Simulation summary

| crystal | space group | case | functional | result |
|---|---|---|---|---|
| Tl₂Ba₅Mn₅(SO₄)₁₂ | P2, #3 | - | r²SCANh | r²SCANh bandgap Eg 2.26 eV |
| Gd2Si2O7 | P-1 | neutral Si vacancy | r2SCAN | change in net magnetic moment per vacancy 2 Bohr magnetons |